First-principles data

r²SCAN+rVV10//rev-vdW-DF2 gives CH<sub>3</sub>OH* → CH<sub>3</sub>O* + H* on Rh(111) at a MeCp precoverage of 1.9 nm⁻² (cell cross-section 1.57 nm^2) (remark: the same calculation in rev-vdW-DF2 missed its lab check on clean surfaces' barriers; the slab's lower magnetic state isn't used; it binds differently on the clean surface; the clean surface's cell may differ in width) a change in transition-state energy from the clean surface, with both energies relative to the gas of -0.06 eV.

ωB97X-D3(BJ) predicts that the pre-reactive complex for gas-phase ligand exchange between Ir(CH<sub>2</sub>CHCH<sub>2</sub>)(CO)<sub>3</sub> and Zn(C<sub>2</sub>H<sub>5</sub>)<sub>2</sub> to form Ir(C<sub>2</sub>H<sub>5</sub>)(CO)<sub>3</sub> and Zn(CH<sub>2</sub>CHCH<sub>2</sub>)(C<sub>2</sub>H<sub>5</sub>) (2S+1 = 1) has a zinc–carbon distance for the bond that the reaction forms of 3.02 Å and a Mayer bond order of the Zn–C bond formed in the reaction of 0.04.

ωB97X-D3(BJ) predicts that the pre-reactive complex for the protonolysis reaction Al(C<sub>2</sub>H<sub>5</sub>)F<sub>2</sub> + HF → AlF<sub>3</sub> + C<sub>2</sub>H<sub>6</sub> in the gas phase (2S+1 = 1) has a hydrogen–carbon distance for the bond that the reaction forms of 3.58 Å and a Mayer bond order of the H–C bond formed in the reaction of 0.00.

collision-limit rate theory on PBE0-D3(BJ)//ωB97X-D3(BJ) gives the gas-phase ligand exchange HfHF3 + AlH3 → HfH2F2 + AlH2F (remark: not checked against measurements; no saddle was found, and the real rate may be far lower; the pair may be trapped as a complex) a base-10 logarithm of an upper limit to the limiting high-pressure rate constant k<sub>∞</sub> in cm³ molecule⁻¹ s⁻¹ at 100 °C of -15.0, a base-10 logarithm of an upper limit to the limiting high-pressure rate constant k<sub>∞</sub> in cm³ molecule⁻¹ s⁻¹ at 200 °C of -13.6, a base-10 logarithm of an upper limit to the limiting high-pressure rate constant k<sub>∞</sub> in cm³ molecule⁻¹ s⁻¹ at 300 °C of -12.7 and a base-10 logarithm of an upper limit to the limiting high-pressure rate constant k<sub>∞</sub> in cm³ molecule⁻¹ s⁻¹ at 400 °C of -12.1.

r²SCAN predicts that Y_i in amorphous In<sub>2</sub>O<sub>3</sub> (charge q = +3, average of all cells) (remark: a learned potential made the glass) has a Bader charge of Y in the initial-state minimum before the hop of 2.25 e, a total magnetic moment in the initial state of migration of 0.0 μ_B, a NN distance of Y (initial state, IS, of the migration path) of 2.23 Å and a deformation energy of the glass, initial site of the hop of 6.05 eV.

LDA predicts that perovskite SrTiO3 with 4 Ba for Sr and 4 Zr for Ti in 8 formula units (one quasi-random cell, stress-free, space group P1, pseudocubic axes a ≤ b ≤ c, single domain at 0 K and fixed strain) (remark: the same calculation in r2SCAN+rVV10 missed its lab check; the cell is polar, so this may be a frozen ferroelectric's response; omits the quantum motion that keeps real SrTiO3 non-polar) has an orientationally averaged static dielectric constant of 63.6, an ε<sub>a</sub>(0) of 71.8, a static permittivity in the b direction of 58.4 and a c-axis static dielectric constant of 60.4.

HSE gives N on O's site next to a vacancy of O in cubic Y2O3 (Ia-3) (charge 0, spin 1/2, about C1 symmetry, nucleus: Y with 4 O at 2.20 to 2.34 Å and 1 N at 2.25 Å, 4.25 Å from the atom with the most spin) a Voronoi spin population of the atom of 0.165 electrons, a s contribution to the site's PAW-sphere spin magnetisation of 0.007 electrons, a spin-up minus spin-down p occupation in the atom's PAW sphere of 0.023 electrons, a d-orbital spin population in the atom's PAW sphere of 0.041 electrons and a f-projected spin magnetization within the atom's PAW sphere of 0.002 electrons.

ωB97M-V/SMD//B3LYP-D4 gives the third transition state in the aqueous cleavage of the Si-O bond of SiF3-OZr(OH)3 (a cluster model of a silicate of Zr) by water (helped by H3PO4) (3 further explicit waters, etchant at 1 mol/L, associative path; at this point: Si-O breaks) a Wiberg bond index (WBI) for the Si-O bond to the departing group of 0.10, an intrinsic atomic orbital partial charge on the central silicon atom of 2.09 e and an IAO partial charge of the leaving oxygen atom of -0.80 e.

rev-vdW-DF2//r²SCAN+rVV10 gives the reaction Sr* + 2 F* + HBr(g) → Sr vacancy + SrFBr(g) + HF(g) at a top Sr atom (originally bonded to 7 F) on SrF<sub>2</sub> (111) surface (1.29 nm^2 surface supercell) (remark: r2SCAN+rVV10 missed its lab check on which materials etch) a ΔE<sub>rxn</sub> per atom removed (overall reaction) of 5.88 eV.

PBEsol on HSE06 geometries gives an interstitial Pt atom in zincblende gallium monoarsenide (F-43m, No. 216) (charge +1, spin 1/2, about C1 symmetry, nucleus: Pt with 3 As at 2.36 to 2.62 Å and 3 Ga at 2.43 to 2.73 Å, part of the defect, 2.36 Å from the atom with the most spin) (remark: transition-metal guests' couplings missed their lab check; much of the isotropic part may be the PAW potential's error; the orbital term is left out, and may be large) a ¹⁹⁵Pt isotropic hyperfine constant of -258 MHz.

binary-encounter-Bethe (BEB) theory on G0W0 levels//ωB97X-D3(BJ) gives gaseous Ge(NMe2)3 (name: tris(dimethylamido)germanium) (remark: this method missed its lab check) a peak total electron-impact ionisation cross-section of 30.5 Å².

RPBE//r²SCAN+rVV10 predicts that the etch step (*O)2Si(CH3)2 + HF(g) + NH3(g) → (*O)SiF(CH3)2 + *OH + NH3(g) (HF breaking the Si-O back bond, with NH3 as the proton's relay) on amorphous SiO<sub>2</sub> with 4.1 × 10¹⁴ Si-CH<sub>3</sub> groups/cm² (at the Si atom initially bonded to two O (1.64, 1.65 Å) and two C (1.84, 1.85 Å), 1.64 Å bond cleaved, 1.45 nm² surface cell) (remark: not checked against measurements; one patch of a glass that a learned potential made; one site of one small amorphous model) has an E(slab with both reactants co-adsorbed) − E(slab) − ΣE(isolated molecules) of -0.51 eV and a reaction energy ΔE at the most favourable site found (isolated reactants to isolated products) of -1.57 eV.

HSE predicts that an N vacancy near the interface of SiO2 on Si3N4 (model 2) (2.2 Å into the amorphous Si3N4 from interface 2, at a site bonded to 3 Si) (remark: one site in one model; the glass itself may hold the carrier; the defect moves or rebonds away from this site; this method missed its lab check; includes rebonding) has a mass-weighted atomic displacement on charge capture or emission, ΔQ (-1/-3) of 11.6 amu^½ Å.

r²SCAN gives Be migration by the vacancy mechanism in Ru (P63/mmc) (on Ru's site, paired with a vacancy of Ru) a net Bader charge of the Be atom in the transition state of 1.49 e, a local magnetic moment on Be in the transition state of 0 μ_B, a saddle-point relaxation volume of -6.2 Å3 and a nearest beryllium-ruthenium distance at the transition state of 2.34 Å.

HSE06-D3(BJ)//r²SCAN+rVV10 gives the reaction HfCl2* + F* + HCl(g) → HfCl3* + HF(g) at a top Hf atom (originally bonded to 6 F) on HfF<sub>4</sub> (-111) surface (1.78 nm^2 surface supercell) (remark: not checked against measurements; a state may be metastable) a ligand uptake energy (negative = exothermic) of 0.41 eV.

r²SCAN with a full core hole predicts that an O atom (neighbours Ga at 1.84 Å (which has 4 O), Ga at 1.85 Å (4 O), Zn at 1.93 Å (4 O); 3.76 Å from the defect) at an O vacancy (charge +2; the missing O was bonded to 2 Ga and 1 Zn; nearest metals Ga at 1.9 Å, Zn at 2.0 Å, Ga at 2.7 Å, Ga at 3.3 Å and Zn at 3.4 Å) in amorphous oxide of Ga and Zn in the atomic ratio 1:1 (smeared by 1 eV, energy axis anchored to the peak position measured for ZnO) (remark: not checked against measurements; a learned potential made the glass) has an oxygen K-edge photoabsorption cross section at peak 1 of 3 of 1.32 Mb, an oxygen K-edge photoabsorption cross section at peak 2 of 3 of 0.40 Mb and an O K-edge absorption cross section at the 3rd of 3 peaks of 0.40 Mb.

HSE predicts that a vacancy on the P sublattice in 3C-gallium monophosphide (total magnetic moment 0 μB for q = +1 and 1 μB for q = 0) (remark: one charge is never the lowest (negative U); from an extrapolated curve; such barriers missed their lab check, and real ones can be far lower) has a classical activation energy for hole capture at charge 0, from the CC diagram of 0.42 eV.

DD-r²SCAN gives a Na-on-Zn substitution paired with a vacancy on the S sublattice in cubic zinc monosulfide (ground-state configuration in each charge state) (remark: not checked against measurements) a V<sub>rel</sub> (q = +1, E<sub>F</sub> = VBM) of 18.4 Å3, a relaxation volume ΔV<sub>rel</sub> of the +1 charge state, Fermi energy at the conduction band edge of 28.2 Å3, a sensitivity of the defect formation energy to biaxial tensile strain in the (001) plane, charge state +1, electron chemical potential at the VBM of -73 meV/%, a minimum ∂E<sub>form</sub>/∂ε over orientations, uniaxial tension along [110] with lateral relaxation, charge state +1, Fermi level at E<sub>v</sub> of -45 meV/% and a formation energy change per unit tensile strain under [110] uniaxial stress, highest value over orientations, q = +1, E<sub>F</sub> at the valence band maximum of -30 meV/%.

transition-state theory on HSE06-D3(BJ)//r²SCAN+rVV10 predicts that the ligand transfer F* + TiCl4 → Cl* + TiFCl3, which hands Cl to a top Hf atom (originally bonded to 5 F and 3 O; already with 2 Cl in place of as many F; already 2.8 Å from its original site) on fluorinated (-111) surface of monoclinic HfO<sub>2</sub> with 18.3 F atoms per nm² (1.31 nm^2 surface supercell) (remark: r2SCAN+rVV10 missed its lab check on barriers; a higher saddle may lie on the way; a lower path may exist; the barrier may be largely the molecule's release from another site; the starting surface has a lower form; the surface is metastable, as it has a lower form) has a log10 of the rate per empty site in s⁻¹ for gas-phase reactant at 1 Torr crossing the barrier at 250 °C of -4.3 and a log10 of the rate per empty site in s⁻¹ for gas-phase reactant at 1 Torr crossing the barrier at 350 °C of -3.6.

ωB97M-V//ωB97X-D3(BJ) predicts that gaseous Si(OMe)3(acac) (name: (acetylacetonato)trimethoxysilane) has a cation relaxation energy (E<sub>relaxed</sub> − E<sub>neutral</sub> geometry) of -0.95 eV and an energy change of the anion on relaxation from the neutral geometry of -0.52 eV.

r²SCAN+rVV10 predicts that the etch step CCl4(g) → CCl3 (on 2 Ga) + Cl (on 1 Ga), where the CCl3 is held only through its Cl, with no bond from its C to the surface (CCl4 breaking its C-Cl bond) on unpassivated GaN(10-10) surface (supercell cross-section 0.99 nm²) (remark: a structure isn't fully relaxed; so low a frequency is only rough) has a ν<sub>imag</sub>(TS) (lower bound) of 74 1/cm.

transition-state theory on r²SCAN+rVV10 predicts that one H2 molecule in a-GeSe (remark: not checked against measurements; a learned potential made the glass; uncertain by an order of magnitude or more; a real film may be far more permeable; in some cells the top is approximate, as no saddle converged, or a lower path may be missing) has a common logarithm of the infinite-dilution permeability in mol m⁻¹ s⁻¹ Pa⁻¹ at T = 25 °C (median of 5 supercells) of -26.6, a common logarithm of the infinite-dilution permeability in mol m⁻¹ s⁻¹ Pa⁻¹ at T = 200 °C (median of 5 supercells) of -21.5 and a common logarithm of the infinite-dilution permeability in mol m⁻¹ s⁻¹ Pa⁻¹ at T = 400 °C (median of 5 supercells) of -18.8.

HISS gives W on Hf's site next to interstitial H in HfZrO4 (Pc) (net spin 2 μB at charge +1 and 1 μB at charge 0, in a metastable form at charge +1) (remark: a lower electronic state was found; one vibration describes it poorly; the host also self-traps holes; such values missed their lab check) an emission bandwidth at 0 K for hole capture by a center of charge 0 of 0.60 eV.

r²SCAN+rVV10 predicts that aniline adsorbed on bare β-Si3N4(10-10) (coverage 0.76 per nm², reacted: split into C6H6N (on Si) and H (on N), 1 N-H bond opened) (remark: not checked against measurements; other products may be lower) has a reaction energy for chemisorption from the gas, with reaction at the surface (negative = exothermic) of -4.61 eV.

ωB97X-D3(BJ) gives the reactant complex of the gas-phase reaction Ti(N(CH3)2)4 + cyclo[NHSiH2NHSiH2] → Ti(NHSiH2NHSiH2N(CH3)2)(N(CH3)2)3 (singlet; second reactant: a molecular model of a silazane ring of two Si; surface modeled: silicon nitride) a bond length d_Ti–Si of the additional bond between the two reacting species of 2.73 Å, a Mayer bond index of the additional Ti–Si bond joining the two reactants of 0.23, a bond length d_Ti–H of the additional bond between the two reacting species of 1.86 Å, a Mayer bond index of the additional Ti–H bond joining the two reactants of 0.39 and a Hirshfeld group charge Q of the atoms originating from the first reactant of 0.10 e.

ωB97M-V/SMD//B3LYP-D4 predicts that the aqueous cleavage of the Hf-O bond of HfF3-OHf(OH)3 (a cluster model of HfO2) by H2O2 (keeping its O-O bond) (3 further explicit waters, etchant at 1 mol/L, a path on which the metal first binds the new group) (remark: this method missed its lab check; includes the metal's uptake of water; the metal may hold too few waters; forms with a further bridge, which can be much lower, were left out) has a complexation free energy at 25 °C (reactant complex minus separated reactants) of -104.4 kJ mol⁻¹, a G(TS1) − G(separated reactants) for Hf–O formation at 25 °C of -82.8 kJ mol⁻¹, a ΔG of the first intermediate (bond unbroken, new non-aqua ligand on the metal) vs. separated reactants at 25 °C of -124.7 kJ mol⁻¹, a ΔG of TS2 vs. separated reactants (H transfer, 25 °C) of -123.6 kJ mol⁻¹, a ΔG(IM2) relative to isolated reactants (bond unbroken, new metal-bound group other than H₂O, T = 25 °C) of -146.9 kJ mol⁻¹ and a ΔG(separated reactants → Int3, 25 °C) with the bond unbroken and a new metal-bound group other than H₂O of -137.3 kJ mol⁻¹.

LAK on r²SCAN geometries gives an O atom (bonded to 2 Ga and 1 Zn; 3.04 Å from the defect) at an O vacancy with one H 2.6 Å away (charge -1; as H on metal; the missing O was bonded to 3 In; the metals nearest to the vacant site are In at 1.5 Å, In at 2.0 Å, In at 2.3 Å, Ga at 3.1 Å and Zn at 3.2 Å) in amorphous indium gallium zinc oxide with an atomic ratio of In:Ga:Zn = 2:3:1 (remark: such values missed their lab check; a learned potential made the glass; metals trap two of the electrons, and in HSE06 such forms are almost never as stable as charge +1) a C_Q (e²qQ/h) of ¹⁷O of 5.57 MHz.

rev-vdW-DF2 gives the band of the rock of NH2 bonded to Si (4 modes per cell) at the reacting site before the step N-H* + HfCl4 → N-HfCl3* + HCl on Si(100)-(2×1), with one NH2 and one H on each dimer, and every NH2 on the same side of the row (1.2 nm² cell) (remark: not checked against measurements) an out-of-plane IR intensity per cell of 0.1 km/mol.

ωB97M-V//r²SCAN+rVV10 predicts that ZnEt2 adsorbed on hydroxylated monoclinic ZrO2(-111), with 2.3 terminal OH, 2.3 bridging OH and 2.3 H2O per nm² (coverage 0.75 per nm², intact) (remark: not checked against measurements) has an energy of adsorption, negative when adsorption is favorable of -1.07 eV.

r²SCAN-D4/SMD//B3LYP-D4 gives the breaking of the Al-N bond in a cluster model of AlN, Al(OH)<sub>2</sub>(H<sub>2</sub>O)-NHAl(OH)<sub>2</sub>(H<sub>2</sub>O), on reaction with H<sub>2</sub>PO<sub>4</sub>⁻ in the aqueous phase (3 additional explicit water molecules, 1 M etchant, pathway in which the metal first binds the incoming group) (remark: this method missed its lab check; includes the metal's uptake of water; the metal may hold too few waters; forms with a further bridge, which can be much lower, were left out) a G(TS1) − G(separated reactants) for Al–O formation at 25 °C of -10.3 kJ mol⁻¹ and a Gibbs energy ΔG of the post-reactive complex relative to the reactants at infinite separation (25 °C) of -96.9 kJ mol⁻¹.

r²SCAN on r²SCAN+rVV10 geometries gives a vacuum-separated HfO<sub>2</sub> (-111) slab containing 6 cation layers and constructed from the monoclinic structure (space group P21/c) (clean surfaces, 2 Gd substituting for Hf and 1 O vacancy per 44 Å² cell, dopants in the subsurface (second) cation layer) (remark: not checked against measurements; includes a move of the O vacancy to the surface) a doping reaction energy (reactant: bixbyite Gd<sub>2</sub>O<sub>3</sub>, by-product: monoclinic HfO<sub>2</sub>) of 0.347 eV per Gd and a change in vacuum-level offset upon doping (face nearer the dopants minus far face) of -0.33 eV.

binary-encounter-Bethe (BEB) theory on Hartree-Fock orbitals with an ωB97M-V threshold predicts that gaseous Si(OMe)3(Me-amd) (name: (N,N'-dimethylacetamidinato)trimethoxysilane) (remark: this method missed its lab check) has a peak total electron-impact ionisation cross-section of 28.8 Å².